Simulation summary

LuF3 (P63/mmc), on the lattice of NpF3 by HSE06 → calculated lowest direct bandgap 8.776 eV
ordered Cs₀.₅Rb₁.₅PBr₅ (Pmm2, #25) by HSE06 → calculated lowest direct bandgap 3.415 eV, hole effective mass mh* harmonically averaged over directions 1.892 m_0
Na₂LiCu₃C₆ (R32, #155), lattice parameters set to Na₂LiAu₃C₆ values by HSE06 → calculated lowest direct bandgap 3.307 eV, median optical excitation energy 7.314 eV
ordered In₀.₅Ga₀.₂₅Al₀.₂₅S (I4̄, #82) by SCAN → calculated lowest direct bandgap 2.241 eV
GeSb₄Se₇ (P3̄m1, #164) by HSE06 → calculated lowest direct bandgap 0.369 eV
ordered Ta₁.₅Nb₀.₅SnSe₆ (P1, #1) by HSE12s → calculated lowest direct bandgap 1.138 eV
AuTaBr₆ (R3̄, #148) by HSE06 → calculated lowest direct bandgap 1.703 eV
C2I4O2Pt2 (C2/c), +1.6% biaxial strain in the (010) plane, other dimensions held by sX-LDA → calculated lowest direct bandgap 2.149 eV